Computed values

| Crystal | Method | Remark | Electron injection barrier [eV] | Hole injection barrier [eV] |
|---|---|---|---|---|
| 1L HfS2 in contact with Pt (111) | r2SCAN+rVV10 with HSE06 band edges | the sheet didn't stay whole; this method failed a lab check: a barrier's change between two contacts, against spectra | 0.911 | 1.142 |
| TiCu2Al/ZnTe (110) interface | r2SCAN with HSE06 band edges | this method failed its lab check | 0.99 | 0.97 |
| Sc5Sn3/diamond (110) interface | r2SCAN with HSE06 band edges | this method failed its lab check | 4.03 | 1.27 |
| Mg2La/Si (001) interface | r2SCAN with HSE06 band edges | this method failed its lab check | 0.21 | 0.91 |
| MoP (10-10)/cubic La2O3 (110) contact | r2SCAN+rVV10 with HSE06 band edges | this method failed a lab check: a barrier's change between two metals on one substrate | 2.08 | 2.83 |
| W2C (010)/SrCaGe (001) contact | r2SCAN+rVV10 with HSE06 band edges | this method failed a lab check: a barrier's change between two metals on one substrate | 0.22 | 0.64 |
| HfSi2/Si (110) interface, with interfacial Sr | r2SCAN with HSE06 band edges | this method failed its lab check | 0.65 | 0.47 |
| Ra (110)/HfS3 (001) contact | r2SCAN+rVV10 with HSE06 band edges | this method failed a lab check: a barrier's change between two metals on one substrate | 0.12 | 1.82 |